DFT results

Calculations on an O vacancy near the interface of SiO2 on polar 4H-SiC surfaces (2.6 Å into the amorphous SiO2 from interface 2, the C face, (000-1), of 4H-SiC against SiO2, total charge 0, reaction: Si-Si + H2O → Si-OH + H-Si) with RPBE (remark: one path at one site in one model; the top is that of the reactants' approach, before the bond breaks; the bond breaks after this top; not checked against measurements) yield an energy at the top of the minimum-energy path relative to the unreacted neutral site and isolated H2O of 1.56 eV.